Calculated properties

r²SCAN+rVV10 run on GaCrGeS5 (space group P-1) (remark: the magnetic order is undecided) finished: largest atomic moment = 2.72 μB, magnetisation = 0.21 T, lead of parallel spins over the best other order = -1 meV per magnetic atom
r²SCAN run on Cu3CaO4 (space group Pm-3n) finished: largest atomic moment = 0.52 μB, magnetisation = 0.00 T, lead of parallel spins over the best other order = -52 meV per magnetic atom
r²SCANh run on ReCr2O5 (space group C2/c) finished: largest atomic moment = 2.32 μB, magnetisation = 0.00 T, lead of parallel spins over the best other order = -94 meV per magnetic atom
r²SCAN run on MnLiTe2 (space group I-42d) finished: largest atomic moment = 4.08 μB, magnetisation = 0.38 T, size of the spin polarisation at Fermi level = 100 %, lead of parallel spins over the best other order = 89.2 meV per magnetic atom
r²SCAN run on SrVO3 (space group P63/mmc) (remark: the magnetic order is undecided) finished: largest atomic moment = 1.14 μB, magnetisation = 0.00 T, size of the spin polarisation at Fermi level = 0.00 %
r²SCAN+U+rVV10 run on Fe2Bi2O5 (space group I4/mmm) finished: largest atomic moment = 3.27 μB, magnetisation = 0.00 T, lead of parallel spins over the best other order = -36 meV per magnetic atom
revTPSS run on Al4Rh3Mn (space group Im-3m) finished: largest atomic moment = 1.49 μB, magnetisation = 0.00 T, size of the spin polarisation at Fermi level = 0.00 %, lead of parallel spins over the best other order = -25 meV per magnetic atom
r²SCAN+rVV10 run on AlHg3CuO5 (space group P-3m1) (remark: the magnetic order is undecided) finished: largest atomic moment = 0.33 μB, magnetisation = 0.05 T, size of the spin polarisation at Fermi level = 37 %, lead of parallel spins over the best other order = 0.0 meV per magnetic atom